Computed values

crystal  space group  case  method  remark  result
NaGaO2 (sodium gallate)  P63/mmc  -  HSE06  doubtful: differences from other cells or methods may come from unequal k-meshes, smearings or other settings  calculated band gap 2.60 eV
filled skutterudite LaOs4As12  -  uniaxial [111] strain of -1.6%  PBEsol  -  volume 18.2 Å³/atom